Calculated properties

Calculations on a neutral Sn-on-Ge antisite (next to 5 S and 1 Se) in Sn8Ge2S9Se (P1) (40-atom cell) with HSE12 (remark: doubtful: the k-points may have missed a band edge, or a crossing of bands) yield a calculated gap between filled and empty levels of 0.198 eV.
Calculations on a substitutional rhenium impurity at the germanium site (Re_Ge) in Ge2N2O (Cmc2_1) (dopant: Re, 25%) with DFT-r2SCAN (remark: doubtful: two programs disagree under PBEsol) yield a largest spin moment on one atom of 0.468 μB.